Calculated properties

crystal, space group, case, theory, remark, maximum zone-center phonon frequency (no LO-TO splitting) [cm-1]
ZnMn3, R-3m, -, PET-OMat-S (machine-learned potential), without LO-TO splitting, 229
Pt3Au8, C2/m, -, EAM (force field), without LO-TO splitting, 131
C8H10, Pbca, -1.5% biaxial strain in the (100) plane, PET-OMat-S+D3(BJ) (machine-learned potential), without LO-TO splitting, 3360
CaB2Se4, Cccm, -, DFT (PBEsol), without LO-TO splitting, 718
BaCdAsF, P4/nmm, -1.5% uniaxial strain along [001], DFT (PBEsol), without LO-TO splitting, 253
Ca4RhSn3, Pmm2, -, SevenNet-l3i5 (machine-learned potential), without LO-TO splitting, 201
NaCaClBr2, Cmcm, -, DFT (PBEsol), without LO-TO splitting, 236
Ta2NbW2Al4, C2/m, -, PET-OMAD-S (machine-learned potential), without LO-TO splitting, 359